- dissociation of BH2OC(CF3)(CHC(CF3)(O))* into hfac* and BH2* on the Rh(100) surface, hfac: hexafluoroacetylacetonate: RPBE//rev-vdW-DF2 (remark: a lower, chelated state may have been missed) ETS − EIS, with the adsorbed reactant as initial state 0.66 eV
- reaction Ru(acac)2(CO)2* → Ru(CH3C(O)CHC(CH2)O)(acac)(CO)2* + H* on Ru(10-15), acac: acetylacetonate: r2SCAN+rVV10//rev-vdW-DF2 (remark: the same calculation in rev-vdW-DF2 missed its lab check; the barrier may be far too high, as the path may not begin at the reactant's lowest pose) ETS − EIS, with the adsorbed reactant as initial state 0.34 eV
- dissociation of adsorbed CH3OH into adsorbed CH2OH and H on Ir(111) at an EtCp precoverage of 1.9 nm⁻², 1.61 nm² cell: rev-vdW-DF2 (remark: this method missed its lab check on clean surfaces' barriers) ETS − EIS, with the adsorbed reactant as initial state 0.73 eV, Ea of the reverse step, with the products adsorbed apart as the reference 0.75 eV